DFT results

We ran PBEsol on the lithium lutetium silver phosphide LiLuAg2P2 (P-3m1) and found that its elastic modulus C44 is 36.27 GPa, its Poisson's ratio (Hill) is 0.319, its longitudinal acoustic velocity (polycrystalline average) is 4.293 km/s, its polycrystalline shear wave velocity is 2.214 km/s and its Debye temperature from elastic constants is 289.9 K. We ran LDA on Ir3Ni2 intermetallic (C2/m) and found that its density of electronic states g(E) within roughly 0.2 eV on either side of the Fermi level is 1.135 states/eV per atom.